Simulation summary

rev-vdW-DF2 gives atomic hydrogen adsorbed on iridium (111) with chlorine preadsorbed at 6.8 atoms/nm² (supercell area of 1.03 nm²) a shortest H–Ir bond length between adsorbate and surface of 1.60 Å.

rev-vdW-DF2 gives Al(CH₃CH(CH₂)CH₃)2(2,4-pentanedionate) adsorbed on a (110)-oriented IrAl substrate with a mixed Al/Ir terminating layer (acac: acetylacetonate) a shortest H–Ir bond length between adsorbate and surface of 1.90 Å, a shortest C–Ir bond length between adsorbate and surface of 2.17 Å, a shortest O–Al bond length between adsorbate and surface of 1.89 Å, a shortest C–Al bond length between adsorbate and surface of 2.54 Å, an Al-C bond length of the adsorbed species of 1.98 Å and a d_max(C-C) within the adsorbate of 1.54 Å.

rev-vdW-DF2 gives a single adsorbed H atom on Si-terminated IrSi(011), cell axes ordered b < a < c a shortest H–Ir bond length between adsorbate and surface of 1.60 Å.